Relaxed structures from a DFT study of these cases:
- a Ga vacancy with added 2 H near the interface of amorphous Al2O3 on amorphous InGaZnO4
- a Ga vacancy near the interface of amorphous Al2O3 on amorphous InGaZnO4

They can include metastable forms and reference structures, such as a clean host or a free molecule. Learned potentials proposed many of the starting structures, and made any amorphous part.

A periodic cell (Al52Ga19H2In20O158Zn20, charge -1), relaxed in r2SCAN:
271
Lattice="11 0 0 0 11 0 0 0 25.6374" pbc="T T T"
Ga 8.361 3.702 0.234
O 7.584 9.467 0.254
O 0.284 9.902 0.26
In 2.589 3.937 0.5
Zn 6.883 0.214 0.68
Zn 3.562 0.508 0.658
O 5.767 7.17 0.774
Ga 5.718 5.271 1.092
O 9.001 5.272 1.099
In 10.956 6.115 1.131
In 3.613 7.493 1.083
In 9.416 9.073 1.076
O 5.825 3.196 1.197
O 1.402 7.694 1.156
O 3.86 5.364 1.349
O 3.076 2.166 1.633
O 9.067 2.62 1.602
Zn 10.969 2.867 1.604
O 3.354 9.809 1.629
O 0.409 0.951 1.749
Zn 1.481 9.618 1.84
O 0.924 4.438 2.156
O 5.819 0.256 2.367
O 9.62 7.503 2.543
O 8.812 10.551 2.537
Ga 5.813 2.081 2.584
O 6.424 5.505 2.902
Zn 8.464 5.748 2.924
Ga 10.387 0.288 3.109
O 4.328 7.68 3.101
Ga 2.845 1.974 3.42
Zn 8.842 2.832 3.489
O 0.399 9.69 3.485
In 4.299 9.859 3.512
O 1.059 6.691 3.686
O 7.155 2.054 3.866
O 4.595 2.65 3.893
Ga 1.326 4.854 3.928
Zn 4.998 4.655 3.965
Ga 10.727 7.937 3.956
O 2.918 0.342 4.226
Zn 2.883 7.087 4.23
In 7.426 10.883 4.199
O 1.645 2.986 4.336
O 9.369 4.498 4.252
In 6.066 7.287 4.301
O 10.098 1.423 4.527
O 3.208 5.16 4.527
O 6.064 9.35 4.464
Zn 1.582 10.105 5.013
O 7.937 6.867 5.082
O 2.956 8.783 5.111
Ga 5.721 2.379 5.497
Zn 0.052 2.931 5.564
O 6.169 4.189 5.561
O 8.778 10.077 5.618
O 10.669 8.086 5.75
O 0.824 4.884 5.853
O 6.521 0.822 5.954
In 8.342 4.955 5.979
O 5.043 6.787 6.123
In 2.744 3.973 6.261
O 4.107 2.325 6.553
In 9.828 0.525 6.654
Zn 0.332 6.521 6.726
In 8.709 8.217 6.662
O 0.87 10.682 6.721
Zn 2.714 0.855 6.946
In 3.842 8.244 6.93
O 9.653 2.67 6.993
O 1.451 2.485 7.074
Zn 5.695 5.342 7.291
O 4.091 10.338 7.267
O 9.475 6.237 7.399
O 1.758 7.639 7.647
In 6.36 10.771 7.698
O 7.445 4.459 7.813
O 6.998 8.736 7.819
Ga 0.817 9.248 7.918
O 3.904 4.508 7.972
O 8.398 0.402 8.238
Ga 4.319 2.627 8.494
In 8.039 2.555 8.511
O 10.093 8.939 8.511
O 6.021 1.934 8.573
In 0.221 3.065 8.666
O 3.224 1.141 8.985
Zn 8.614 5.468 9.03
O 10.905 1.031 9.137
O 4.117 8.303 9.06
Ga 3.807 10.217 9.175
O 5.77 6.003 9.281
O 1.89 9.754 9.413
In 6.187 8.006 9.604
O 9.496 3.785 9.655
Ga 4.193 5.228 9.735
Zn 2.238 7.614 9.692
O 5.576 10.505 9.721
Zn 1.564 0.655 9.936
O 1.599 3.861 10.004
Ga 9.9 7.881 10.057
In 9.376 0.089 10.176
O 8.281 6.962 10.204
O 4.403 3.419 10.291
O 0.419 6.934 10.389
Zn 6.012 1.335 10.49
O 7.951 1.645 10.543
O 3.084 6.236 10.757
O 9.533 9.305 11.221
Ga 2.85 3.105 11.266
O 2.217 1.409 11.613
In 1.036 5.273 11.572
O 6.377 8.783 11.601
H 7.318 9.025 11.642
In 9.22 2.843 11.686
O 3.383 10.017 11.798
H 3.061 10.954 11.834
O 10.191 0.862 12.075
Zn 7.711 6.292 12.065
O 5.292 1.267 12.247
O 0.117 3.379 12.373
O 8.403 4.58 12.433
Zn 5.265 10.319 12.367
O 2.771 4.36 12.585
Zn 3.966 5.949 12.72
Ga 0.821 1.294 12.819
O 5.909 6.418 12.993
Ga 9.753 8.995 13.05
Ga 2.265 9.104 13.09
O 8.32 7.827 13.24
O 0.514 8.273 13.312
O 3.399 7.732 13.402
O 0.233 5.587 13.53
Ga 6.045 2.122 13.648
O 7.951 2.136 13.62
O 1.536 10.711 13.719
Ga 6.513 8.085 13.754
O 6.1 3.912 13.956
O 6.262 9.966 14.021
Al 0.067 3.908 14.142
Al 7.93 4.081 14.055
O 0.559 2.088 14.448
O 9.598 10.1 14.508
Al 0.494 6.951 14.56
In 9.415 1.196 14.9
O 9.45 3.65 14.95
Al 5.768 5.431 14.974
O 3.998 5.646 14.996
O 7.607 5.59 15.031
Al 3.61 7.439 15.217
O 5.44 1.453 15.304
O 5.659 7.502 15.336
O 3.085 9.316 15.392
O 1.922 6.738 15.505
Al 1.736 10.49 15.465
O 10.138 7.319 15.611
Al 6.3 10.885 15.552
O 3.084 3.288 15.769
O 0.801 4.207 15.812
Al 2.51 5.007 15.917
Al 9.758 9.059 15.986
Al 1.417 2.469 16.129
O 7.888 0.38 16.201
Al 8.544 6.588 16.192
O 2.197 0.9 16.333
O 8.113 8.399 16.305
Al 4.65 2.768 16.371
O 0.398 9.745 16.386
O 5.706 4.218 16.569
O 10.498 1.897 16.692
O 5.554 9.794 16.699
Al 9.684 3.549 16.803
Al 6.421 8.171 16.94
Al 3.893 9.391 16.99
O 9.028 5.184 17.218
O 3.929 7.646 17.176
O 7.976 2.915 17.28
O 6.932 6.446 17.418
Al 7.181 4.558 17.532
O 2.477 5.261 17.721
Al 7.884 1.23 17.775
O 4.306 1.966 17.898
O 1.571 2.608 18.049
O 2.79 10.188 17.986
Al 0.997 9.627 18.115
Al 2.657 1.044 18.198
Al 2.782 6.908 18.318
O 10.342 3.551 18.543
O 1.367 7.942 18.471
O 6.46 0.603 18.592
O 10.226 9.145 18.646
Al 10.867 1.808 18.665
Al 1.224 4.332 18.675
O 6.739 8.568 18.685
O 9.251 0.844 18.837
O 0.852 0.254 18.866
O 0.177 5.744 19.038
Al 9.454 5.074 19.242
Al 7.271 6.899 19.171
O 7.467 4.802 19.314
Al 10.744 7.472 19.291
O 9.005 6.88 19.364
Al 5.117 1.591 19.469
Al 6.338 10.085 19.632
Al 9.406 10.297 19.705
O 3.398 0.97 19.937
O 3.491 6.752 19.927
O 4.693 9.386 19.937
O 2.002 4.209 20.328
O 5.947 2.947 20.404
O 6.004 6.497 20.369
O 0.459 1.953 20.471
O 7.896 10.001 20.514
Al 0.913 0.222 20.757
Al 6.197 4.742 20.768
O 5.728 0.5 20.905
Al 4.892 7.845 20.86
O 2.036 9.788 20.879
Al 3.722 10.491 20.927
O 9.728 4.706 20.975
O 0.119 7.552 21.02
Al 2.976 5.517 21.06
O 10.356 10.455 21.141
Al 1.349 3.021 21.482
Al 6.572 1.856 21.733
O 4.408 4.668 21.702
Al 0.03 5.815 21.779
Al 1.674 8.17 21.806
O 6.161 8.603 21.975
O 1.789 6.255 22.126
O 3.55 8.151 22.083
Al 7.582 9.536 22.187
O 8.242 2.318 22.275
O 7.195 4.872 22.325
O 2.727 2.459 22.52
Al 8.88 4.174 22.451
O 1.003 0.471 22.57
O 0.455 3.977 22.622
O 3.91 10.923 22.741
Al 4.154 3.418 22.933
Al 10.608 10.214 22.902
O 9.086 9.047 23.015
O 5.628 2.443 23.126
O 9.818 5.99 23.079
O 7.123 0.058 23.17
Al 2.499 0.845 23.307
O 0.786 8.859 23.31
Al 4.181 7.921 23.683
Al 5.386 10.786 23.741
Al 8.442 1.329 23.776
Al 6.598 5.757 23.752
O 5.042 6.441 23.808
Al 9.287 7.455 23.799
O 9.951 0.454 24.194
O 9.322 3.672 24.214
Al 0.101 3.921 24.31
O 7.614 7.131 24.293
O 5.296 9.153 24.447
O 4.069 3.48 24.702
O 2.837 8.033 24.806
O 2.151 0.513 24.966
Al 5.726 2.659 25.03
Al 1.062 8.383 25.034
O 6.697 4.564 25.119
O 5.196 0.821 25.207
O 7.502 1.925 25.18
O 1.027 5.117 25.208
O 0.56 2.547 25.328
O 10.285 7.654 25.262
Al 6.555 8.193 25.255
Al 0.43 0.727 25.487

A periodic cell (Al52Ga19H2In20O158Zn20, charge -1), relaxed in r2SCAN:
271
Lattice="11 0 0 0 11 0 0 0 25.6374" pbc="T T T"
Ga 8.371 3.685 0.237
O 7.595 9.447 0.274
O 0.294 9.896 0.285
In 2.604 3.925 0.495
Zn 6.875 0.191 0.657
Zn 3.579 0.48 0.65
O 5.789 7.157 0.804
Ga 5.738 5.259 1.091
O 9.011 5.251 1.121
In 10.959 6.103 1.111
In 3.623 7.471 1.09
In 9.425 9.053 1.096
O 5.845 3.18 1.206
O 1.406 7.675 1.165
O 3.88 5.339 1.372
O 3.099 2.152 1.623
O 9.072 2.605 1.617
Zn 10.971 2.865 1.61
O 3.365 9.784 1.63
O 0.428 0.954 1.775
Zn 1.494 9.593 1.854
O 0.932 4.439 2.156
O 5.814 0.227 2.349
Ga 5.813 2.044 2.577
O 9.633 7.477 2.574
O 8.842 10.523 2.572
O 6.446 5.474 2.919
Zn 8.501 5.702 2.955
Ga 10.411 0.279 3.132
O 4.337 7.653 3.111
Ga 2.837 1.952 3.401
Zn 8.815 2.808 3.494
O 0.42 9.676 3.504
In 4.327 9.835 3.504
O 1.101 6.695 3.728
O 7.145 2.003 3.875
O 4.595 2.627 3.895
Zn 5.005 4.612 3.928
Ga 1.36 4.852 3.913
Ga 10.751 7.925 3.974
O 2.945 0.325 4.206
In 7.453 10.848 4.217
O 1.648 2.97 4.329
O 9.361 4.45 4.299
Zn 2.926 7.072 4.286
In 6.095 7.255 4.281
O 6.101 9.308 4.436
O 3.236 5.128 4.541
O 10.091 1.403 4.562
Zn 1.623 10.103 5.01
O 2.998 8.784 5.136
O 7.915 6.809 5.168
Ga 5.693 2.31 5.488
Zn 10.99 2.967 5.529
O 6.221 4.103 5.573
O 8.759 10.075 5.692
O 0.825 4.865 5.83
O 10.647 8.069 5.77
O 6.45 0.743 5.94
In 8.353 4.89 6.063
O 5.027 6.78 6.099
In 2.708 3.918 6.243
O 4.08 2.307 6.573
In 9.823 0.549 6.695
Zn 0.35 6.499 6.708
In 8.683 8.193 6.707
O 0.865 10.669 6.703
Zn 2.677 0.813 6.987
O 9.539 2.762 6.971
In 3.869 8.243 6.969
O 1.386 2.46 7.057
Zn 5.616 5.255 7.108
O 4.084 10.327 7.316
O 9.516 6.163 7.399
O 1.764 7.612 7.624
In 6.353 10.732 7.711
O 3.912 4.539 7.94
O 6.973 8.691 7.912
Ga 0.778 9.2 7.854
O 7.313 4.593 7.989
O 8.363 0.432 8.246
Ga 4.299 2.581 8.503
In 7.993 2.598 8.541
O 10.057 8.897 8.467
O 6.004 1.92 8.575
In 0.223 3.07 8.676
O 3.186 1.113 8.998
O 10.855 1.025 9.072
Zn 8.789 5.489 9.075
O 4.122 8.271 9.089
Ga 3.782 10.18 9.237
H 6.365 5.414 9.419
O 1.836 9.72 9.367
O 5.64 6.033 9.602
O 9.508 3.771 9.661
Ga 3.969 5.173 9.724
Zn 2.174 7.643 9.683
O 5.578 10.493 9.735
In 6.194 8.165 9.824
Zn 1.496 0.607 9.91
O 1.645 3.887 9.96
Ga 9.869 7.899 10.063
In 9.332 0.103 10.184
O 8.252 6.959 10.215
O 4.356 3.405 10.259
O 0.352 6.877 10.322
Zn 6.01 1.311 10.515
O 7.929 1.68 10.548
O 2.987 6.267 10.757
O 9.648 9.335 11.197
Ga 2.829 3.069 11.286
O 2.155 1.395 11.572
In 1.027 5.285 11.571
In 9.215 2.837 11.724
O 3.314 10.033 11.694
O 6.099 8.72 11.774
H 2.996 10.968 11.774
O 10.195 0.886 12.034
Zn 7.724 6.313 12.127
O 5.23 1.301 12.243
O 0.125 3.406 12.35
O 8.397 4.579 12.433
Zn 5.252 10.339 12.356
O 2.788 4.359 12.558
Zn 3.974 5.958 12.72
Ga 0.812 1.259 12.832
Ga 9.716 8.998 13.03
Ga 2.244 9.102 13.026
O 5.907 6.324 13.054
O 8.323 7.821 13.261
O 0.504 8.28 13.276
O 3.372 7.739 13.379
O 0.258 5.597 13.529
O 7.957 2.124 13.608
Ga 6.461 8.184 13.59
Ga 6.039 2.104 13.655
O 1.559 10.709 13.709
O 6.113 3.888 13.972
O 6.278 10.073 14.036
Al 0.082 3.917 14.133
Al 7.928 4.072 14.063
O 0.575 2.103 14.432
Al 0.515 6.974 14.544
O 9.625 10.126 14.483
In 9.408 1.21 14.925
O 9.463 3.644 14.934
Al 5.791 5.502 14.861
O 7.628 5.581 15.034
O 4.012 5.671 14.988
Al 3.634 7.468 15.197
O 5.444 1.484 15.327
O 5.67 7.578 15.264
O 3.108 9.328 15.394
O 1.936 6.76 15.501
Al 1.761 10.491 15.459
O 10.156 7.338 15.585
Al 6.305 10.922 15.572
O 3.088 3.31 15.768
O 0.8 4.218 15.811
Al 2.524 5.032 15.915
Al 9.776 9.076 15.954
Al 1.432 2.483 16.128
O 7.902 0.405 16.223
Al 8.559 6.615 16.167
O 2.207 0.91 16.325
O 8.146 8.426 16.306
Al 4.663 2.808 16.376
O 0.412 9.758 16.378
O 5.708 4.239 16.582
O 10.519 1.915 16.69
O 5.566 9.827 16.718
Al 9.719 3.582 16.791
Al 6.439 8.2 16.892
Al 3.91 9.402 16.989
O 9.063 5.219 17.208
O 3.953 7.656 17.171
O 8.009 2.948 17.271
O 6.951 6.478 17.388
Al 7.19 4.59 17.497
O 2.474 5.28 17.721
Al 7.903 1.27 17.784
O 4.311 1.985 17.899
O 1.587 2.619 18.048
O 2.805 10.198 17.987
Al 1.007 9.64 18.11
Al 2.672 1.057 18.192
Al 2.801 6.924 18.311
O 10.371 3.579 18.537
O 1.379 7.952 18.468
O 6.478 0.639 18.599
Al 10.886 1.825 18.662
Al 1.239 4.344 18.685
O 6.75 8.591 18.659
O 10.248 9.169 18.662
O 9.264 0.871 18.848
O 0.868 0.267 18.865
O 0.203 5.758 19.108
Al 7.285 6.927 19.141
Al 9.461 5.095 19.231
O 7.477 4.832 19.29
Al 10.756 7.497 19.297
O 9.02 6.901 19.355
Al 5.128 1.618 19.467
Al 6.353 10.103 19.606
Al 9.413 10.316 19.708
O 3.411 0.986 19.939
O 3.511 6.764 19.922
O 4.718 9.401 19.954
O 2.038 4.202 20.328
O 5.961 2.977 20.403
O 6.034 6.528 20.369
O 0.474 1.963 20.47
O 7.899 9.999 20.513
Al 0.924 0.232 20.755
Al 6.227 4.77 20.753
O 5.744 0.527 20.912
Al 4.906 7.856 20.867
O 2.053 9.799 20.887
Al 3.737 10.512 20.925
O 9.717 4.712 20.968
O 0.116 7.593 21.031
Al 2.99 5.527 21.053
O 10.36 10.477 21.148
Al 1.368 3.025 21.482
Al 6.583 1.888 21.726
O 4.424 4.694 21.715
Al 0.024 5.835 21.739
Al 1.683 8.178 21.808
O 6.155 8.612 22.02
O 1.783 6.258 22.102
O 3.558 8.136 22.094
Al 7.591 9.533 22.186
O 8.255 2.318 22.286
O 7.211 4.877 22.326
O 2.742 2.466 22.532
Al 8.901 4.179 22.455
O 1.015 0.479 22.572
O 0.447 3.963 22.615
O 3.921 10.922 22.744
Al 4.17 3.432 22.932
Al 10.622 10.218 22.902
O 9.098 9.047 23.015
O 5.645 2.458 23.128
O 9.835 5.997 23.068
O 7.141 0.041 23.189
Al 2.511 0.847 23.31
O 0.802 8.868 23.323
Al 4.194 7.92 23.692
Al 5.401 10.767 23.731
Al 8.447 1.31 23.774
Al 6.615 5.752 23.756
Al 9.3 7.456 23.795
O 5.065 6.448 23.852
O 9.964 0.448 24.206
O 9.335 3.69 24.227
Al 0.116 3.91 24.305
O 7.633 7.122 24.305
O 5.296 9.151 24.48
O 4.087 3.485 24.706
O 2.846 8.017 24.817
O 2.159 0.506 24.971
Al 5.74 2.654 25.026
Al 1.074 8.381 25.041
O 6.711 4.556 25.127
O 5.207 0.816 25.196
O 7.516 1.918 25.181
O 1.047 5.105 25.204
O 0.566 2.541 25.341
O 10.294 7.649 25.268
Al 6.561 8.175 25.264
Al 0.44 0.719 25.497

A periodic cell (Al52Ga19H2In20O158Zn20, charge -1), relaxed in r2SCAN:
271
Lattice="11 0 0 0 11 0 0 0 25.6374" pbc="T T T"
Ga 8.361 3.703 0.238
O 7.57 9.436 0.238
O 0.28 9.883 0.272
In 2.592 3.901 0.484
Zn 3.571 0.453 0.636
Zn 6.898 0.193 0.683
O 5.756 7.155 0.804
Ga 5.709 5.25 1.105
In 10.932 6.096 1.14
In 3.587 7.45 1.1
In 9.396 9.035 1.067
O 5.823 3.172 1.202
O 8.975 5.265 1.153
O 1.376 7.666 1.173
O 3.849 5.325 1.353
O 3.092 2.13 1.621
O 9.06 2.612 1.609
Zn 10.957 2.855 1.607
O 3.324 9.762 1.619
O 0.408 0.94 1.754
Zn 1.447 9.578 1.873
O 0.903 4.426 2.175
O 5.785 0.219 2.363
O 8.761 10.555 2.484
Ga 5.729 2.049 2.58
O 9.575 7.502 2.582
O 6.371 5.468 2.941
Zn 8.425 5.747 2.981
Ga 10.335 0.275 3.071
O 4.233 7.623 3.143
Ga 2.773 1.931 3.393
Zn 8.735 2.839 3.468
O 0.341 9.682 3.513
In 4.221 9.801 3.52
O 0.99 6.677 3.752
O 7.075 2.018 3.872
O 4.522 2.608 3.913
Ga 1.293 4.835 3.942
Zn 4.941 4.606 3.982
Ga 10.664 7.941 4.012
In 7.325 10.831 4.131
O 2.846 0.289 4.164
O 1.587 2.938 4.339
O 9.267 4.455 4.325
Zn 2.81 7.061 4.319
In 5.962 7.237 4.353
O 10.024 1.415 4.489
O 5.979 9.299 4.468
O 3.155 5.115 4.562
Zn 1.533 10.133 5.049
O 7.829 6.812 5.13
O 2.879 8.773 5.175
Ga 5.64 2.305 5.51
Zn 10.93 2.955 5.547
O 8.669 9.984 5.53
O 6.094 4.118 5.623
O 10.569 8.051 5.819
O 6.441 0.743 5.947
O 0.763 4.816 5.857
In 8.202 4.899 6.05
In 2.659 3.82 6.237
O 4.944 6.769 6.2
In 9.664 0.519 6.472
O 4.051 2.206 6.61
Zn 0.249 6.44 6.746
In 8.572 8.174 6.688
O 0.691 10.658 6.723
O 9.538 2.666 6.982
In 3.715 8.21 7.03
Zn 2.598 0.748 7.127
O 1.343 2.361 7.076
Zn 5.53 5.298 7.345
O 9.388 6.185 7.41
O 3.986 10.267 7.411
O 1.63 7.58 7.677
In 6.2 10.685 7.684
O 3.805 4.43 7.916
O 6.885 8.664 7.912
Ga 0.649 9.177 7.865
O 7.278 4.514 7.963
O 8.324 0.409 8.117
Ga 4.284 2.512 8.537
In 7.974 2.553 8.537
O 9.904 8.992 8.537
O 5.994 1.858 8.666
In 0.187 3.052 8.675
O 3.178 1.063 9.079
Zn 8.651 5.459 9.077
O 3.972 8.209 9.16
O 1.672 9.718 9.356
Ga 3.683 10.112 9.446
O 5.345 5.961 9.499
O 10.867 1.199 9.595
O 9.428 3.747 9.648
O 1.517 4.369 9.578
Ga 3.364 4.966 9.67
O 5.56 10.403 9.738
Zn 2.086 7.671 9.786
In 6.069 8.051 9.814
H 5.922 5.294 9.894
In 9.295 10.928 9.918
Zn 1.573 0.563 10.138
Ga 9.743 7.933 10.112
O 4.241 3.411 10.245
O 8.155 6.957 10.219
O 0.258 6.992 10.364
Zn 6.126 1.084 10.545
O 8.01 1.492 10.576
O 2.848 6.18 10.973
O 9.649 9.413 11.242
In 0.862 5.288 11.425
O 3.251 9.965 11.437
O 2.126 1.623 11.629
In 9.258 2.745 11.714
O 6.067 8.718 11.747
Ga 3.629 2.6 11.771
Zn 7.753 6.304 12.149
O 5.112 1.485 12.209
O 0.063 3.58 12.263
O 8.363 4.536 12.345
Zn 4.964 10.203 12.35
Zn 4.048 6.168 12.614
O 10.197 1.014 12.712
O 3.384 4.102 12.81
Ga 2.252 9.171 12.823
Ga 0.986 1.278 12.991
O 5.943 6.369 13.04
Ga 9.755 9.033 13.073
O 8.343 7.857 13.224
O 0.553 8.328 13.218
O 3.408 7.874 13.396
O 0.679 5.62 13.532
Ga 6.494 8.244 13.546
O 7.882 2.158 13.586
Ga 6.039 2.159 13.697
H 3.355 3.909 13.767
O 1.724 10.717 13.756
O 6.161 10.169 13.935
O 6.115 3.944 13.971
Al 7.961 4.075 14.009
Al 0.21 3.995 14.094
O 1.126 2.47 14.325
Al 0.666 7.051 14.517
O 9.67 10.05 14.579
In 9.402 1.155 14.773
O 9.565 3.665 14.793
Al 5.832 5.557 14.848
O 7.689 5.596 14.978
O 4.048 5.765 14.994
Al 3.714 7.568 15.209
O 5.761 7.635 15.243
O 5.387 1.52 15.314
O 10.245 7.314 15.513
O 3.303 9.375 15.479
Al 1.94 10.484 15.499
Al 6.273 10.956 15.518
O 2.013 6.892 15.59
O 3.159 3.45 15.759
O 0.782 4.311 15.935
Al 2.55 5.158 15.981
Al 9.913 9.034 16.031
O 7.874 0.458 16.115
Al 1.523 2.548 16.097
Al 8.639 6.612 16.115
O 2.309 0.965 16.31
O 8.262 8.405 16.333
Al 4.705 2.881 16.393
O 0.574 9.716 16.364
O 10.621 1.916 16.491
O 5.776 4.278 16.567
Al 9.86 3.615 16.673
O 5.683 9.848 16.73
Al 6.547 8.214 16.885
Al 4.044 9.411 17.089
O 8.101 2.962 17.17
O 9.125 5.22 17.151
O 4.081 7.67 17.241
O 7.015 6.483 17.362
Al 7.284 4.593 17.45
Al 7.946 1.29 17.691
O 2.566 5.311 17.771
O 4.364 2.046 17.9
O 1.638 2.634 18.026
O 2.883 10.239 17.995
Al 1.106 9.643 18.104
Al 2.735 1.093 18.175
Al 2.894 6.954 18.348
O 10.41 3.553 18.473
O 1.465 7.971 18.509
O 6.541 0.675 18.577
Al 10.939 1.825 18.617
Al 1.274 4.359 18.649
O 10.293 9.155 18.564
O 9.328 0.851 18.727
O 6.825 8.6 18.658
O 0.914 0.271 18.836
O 0.225 5.762 19.009
Al 7.337 6.923 19.118
Al 9.507 5.082 19.187
O 7.54 4.816 19.254
O 9.068 6.897 19.342
Al 10.805 7.489 19.259
Al 5.187 1.641 19.452
Al 6.408 10.122 19.582
Al 9.462 10.312 19.634
O 3.466 1.013 19.919
O 4.763 9.407 19.918
O 3.564 6.773 19.965
O 2.024 4.23 20.328
O 6.081 6.52 20.342
O 0.497 1.963 20.438
O 6.012 2.981 20.404
O 7.957 10.048 20.483
Al 0.961 0.236 20.726
Al 6.283 4.768 20.729
O 5.777 0.527 20.887
O 9.777 4.713 20.933
Al 4.954 7.86 20.859
O 2.105 9.819 20.869
Al 3.795 10.534 20.901
O 0.172 7.581 20.992
Al 3.016 5.524 21.067
O 10.409 10.444 21.085
Al 1.361 3.034 21.469
Al 6.615 1.883 21.73
O 4.446 4.68 21.711
Al 0.057 5.848 21.733
Al 1.724 8.191 21.791
O 6.21 8.621 21.972
O 1.813 6.261 22.122
O 3.593 8.162 22.09
Al 7.627 9.559 22.15
O 8.287 2.324 22.287
O 7.247 4.879 22.312
Al 8.95 4.2 22.439
O 1.021 0.481 22.544
O 2.74 2.469 22.511
O 0.438 3.953 22.623
O 3.948 10.944 22.726
Al 4.18 3.415 22.919
Al 10.642 10.216 22.861
O 9.836 6.009 23.029
O 9.12 9.051 22.986
O 5.659 2.448 23.124
O 7.152 0.053 23.167
Al 2.519 0.845 23.287
O 0.818 8.868 23.303
Al 6.625 5.737 23.745
Al 4.175 7.904 23.698
Al 5.414 10.766 23.731
Al 8.458 1.313 23.773
O 5.081 6.451 23.834
Al 9.293 7.458 23.774
O 9.978 0.447 24.18
O 9.337 3.72 24.237
Al 0.117 3.905 24.316
O 7.634 7.112 24.299
O 5.285 9.141 24.45
O 4.08 3.462 24.694
O 2.826 7.987 24.818
O 2.158 0.493 24.946
Al 5.74 2.643 25.025
Al 1.057 8.369 25.032
O 6.699 4.551 25.128
O 5.215 0.801 25.204
O 7.521 1.916 25.178
O 1.029 5.101 25.224
O 10.286 7.635 25.25
Al 6.536 8.155 25.246
O 0.574 2.531 25.339
Al 0.44 0.704 25.478
